First-principles data

[r²SCAN+rVV10] tetragonal F4 Na2 O2 Te1 (space group P42/mnm): incompressibility = 45 GPa
[r²SCAN] hexagonal Al3 Co1 Ti2 (space group P63/mmc): incompressibility = 135 GPa
[r²SCAN+rVV10] Ca(HSO4)2 (space group P-1): incompressibility = 22 GPa
[r²SCAN+U] tetragonal Co2 F6 V1 (space group P42/mnm): incompressibility = 113 GPa
[r²SCAN+rVV10] rhombohedral Ag2 O11 Ta4 (space group R-3c): incompressibility = 191 GPa
[r²SCAN] rhombohedral C1 S1 Zr2 (space group R-3m): incompressibility = 165 GPa [measured: C1 S1 Zr2 (MAX 211): bulk modulus 186 GPa (anvil cell compression)]
[r²SCAN+rVV10] tetragonal ordered In0.875Al0.125As (space group P-42m): incompressibility = 62 GPa
[r²SCAN+rVV10] orthorhombic C2 N4 Ti1 (space group Pbcn): incompressibility = 58 GPa